First-principles data

Experiment gives BaF2 (Fm-3m) a thermal conductivity of 0.109 W/(cm K) (single crystal, 305 K). With r2SCAN, we obtain for cubic BaF2 in Fm-3m (started as fluorite) a frequency of the lowest Γ-point optical mode (negative values denote imaginary frequencies) of 184.9 cm^-1, an average κL at 300 K of 7.757 W/mK and a Tr(κL)/3 at 300 K with zero isotopic mass variance of 7.778 W/mK. With HISS, we obtain for Rb₃CrO₃F₃ in R3 a frequency of the lowest Γ-point optical mode (negative values denote imaginary frequencies) of 62.28 cm^-1. Calculations on TiAl3-type TaPt₃ (lattice fixed to that of VPt₃) with PBEsol yield a frequency of the lowest Γ-point optical mode (negative values denote imaginary frequencies) of 145.6 cm^-1. With PBEsol, we obtain for the indium gallium aluminum arsenide InGa₂AlAs₄ in I-4 a frequency of the lowest Γ-point optical mode (negative values denote imaginary frequencies) of 67.41 cm^-1, an average κL at 300 K of 18.03 W/mK, a κL perpendicular to c at 300 K of 18.82 W/mK, a lattice thermal conductivity in the c direction at 300 K of 16.45 W/mK and a Tr(κL)/3 at 300 K with zero isotopic mass variance of 18.14 W/mK. Calculations on the zirconium tin carbide ZrSn₂C₃ in Imm2 with PBEsol yield a frequency of the lowest Γ-point optical mode (negative values denote imaginary frequencies) of 116.9 cm^-1. Calculations on the Zr-Hg compound Zr₅Hg in P4/mmm (lattice fixed to that of Zr₅Zn) with r2SCAN yield a frequency of the lowest Γ-point optical mode (negative values denote imaginary frequencies) of 61.55 cm^-1. Calculations on NbRu5 in P-62m with HSE06 yield a frequency of the lowest Γ-point optical mode (negative values denote imaginary frequencies) of 161.3 cm^-1. Calculations on the Ru-Pb compound RuPb₂ in I4/mcm (under an applied pressure of 4.5 GPa) with PBEsol yield a frequency of the lowest Γ-point optical mode (negative values denote imaginary frequencies) of 57.01 cm^-1.